First-principles data

r2SCAN+U predicts that ScMnF5 in C2/c has an electron density of states mass of 3.1 m_e, an effective density of conduction states at 300 K of 1.4e+20 per cm³, a distance to the next conduction band of its spin of 0.08 eV, a hole density of states mass of 34 m_e, an effective density of valence states at 300 K of 4.9e+21 per cm³ and a distance to the next valence band of its spin of 0.84 eV.
r2SCAN meta-GGA predicts that Ni4BaP2 in R-3m has a permittivity at 633 nm (ε1) of -3.1 and a permittivity at 633 nm (ε2) of 12.
r2SCAN+rVV10 predicts that La4GeTe3 in Cmmm has a calculated band gap of 0.00 eV.
r2SCAN meta-GGA predicts that LaPd2Ag3 in P6/mmm has a field gradient Vzz (La) of 13.3 ×10²¹ V/m², a field gradient's asymmetry (La) of 0.00, a quadrupole coupling size (La) of 66.2 MHz, a highest NQR line (La) of 14.2 MHz, a field gradient Vzz (Pd) of -6.92 ×10²¹ V/m² and a field gradient's asymmetry (Pd) of 0.00.
r2SCAN meta-GGA predicts that Fe4U3Ge4 in Immm has a nearest neighbours (Fe–Fe) of 2.44 Å, a nearest neighbours (Ge–Ge) of 2.50 Å, a nearest neighbours (Fe–Ge) of 2.51 Å, a nearest neighbours (U–Ge) of 2.93 Å and a nearest neighbours (U–Fe) of 2.97 Å.
r2SCAN+rVV10 predicts that La3Sb2S in P-3m1 has a formation energy of -1.80 eV per atom.
r2SCAN meta-GGA gives CuCoZr2 in P4/mmm a mean Bader basin volume (Zr) of 15.1 Å³, a mean Bader basin volume (Co) of 18.9 Å³ and a mean Bader basin volume (Cu) of 18.8 Å³.
r2SCAN+rVV10 gives C16H17IO3 in P-1 a hole mass (at 27° from a) of 3.9 m_e and a hole mass (along [1−11]) of 8.1 m_e.
r2SCAN meta-GGA gives ScMnCu4Al2 in P4/mmm a volume of 13.8 Å³ per atom.
r2SCAN+rVV10 predicts that Cs6H2BrF3 in C2/m has a volume of 31.4 Å³ per atom.
r2SCAN meta-GGA gives ZnAlBS4 in I-4 a field gradient Vzz (Zn) of 1.90 ×10²¹ V/m², a field gradient's asymmetry (Zn) of 0.00, a quadrupole coupling size (Zn) of 5.59 MHz, a highest NQR line (Zn) of 1.68 MHz, a field gradient Vzz (Al) of 0.43 ×10²¹ V/m² and a field gradient's asymmetry (Al) of 0.00.
r2SCAN meta-GGA predicts that WPd4Cu in Pmmm has a states at the Fermi level of 0.52 per eV per atom.